Computed values

At the transition-state theory on optB88-vdW//r²SCAN+rVV10 (no better than guessing on published processes) level, the initial uptake of RuO4 after the inhibitor bis(dimethylamino)dimethylsilane (100 Pa; a layer with a one-molecule gap in each cell wherever it stays) on clean TiN(100) slab versus an a-Si3N4 slab with mixed termination (4.3 NH2 + 4.3 NH per nm²) (precursor pressure of 10 Pa) (remark: r2SCAN+rVV10 missed its lab check on sticking probabilities; first steps on ideal surfaces, not a film's selectivity; one patch of a glass that a learned potential made; the slab has a lower form; this approach missed its lab check on selectivity; uptake on TiN(100) is rough) shows a log10 of the uptake rate on TiN(100) over that on Si3N4 at 150 °C of 7.9 and a log10 of the uptake rate on TiN(100) over that on Si3N4 at 250 °C of 7.3.